First-principles data

Formula; Case; Functional; Remark; O 1s binding energy relative to the average for oxygen in the defect-free film [eV]
amorphous InGaZnO4; "O atom (neighbours Ga at 1.89 Å (which has 4 O), Zn at 1.91 Å (3 O), Zn at 2.09 Å (4 O), In at 2.33 Å (4 O); 3.5 Å from the defect) at an O vacancy holding one H (charge -1; as H on metal; the missing O was bonded to 3 In; nearest metals In at 1.7 Å, In at 1.8 Å, In at 2.2 Å, Zn at 3.1 Å and In at 3.2 Å)"; HSE06 ΔSCF on r2SCAN geometries; "not checked against measurements; a learned potential made the glass; it may ionize in a larger cell; metals trap two of the electrons, and in HSE06 such forms are almost never as stable as charge +1; without the cell's charged background, about 0.2 eV higher per unit of positive charge"; 0.26